First-principles data

PBEsol+DMFT predicts that CuPbF₆ (copper lead fluoride) (P-1, no. 2) has a largest paramagnetic-state d-shell local moment at long times of 0.962 Bohr magnetons and an instantaneous d-shell moment (maximum over sites) of 0.989 Bohr magnetons.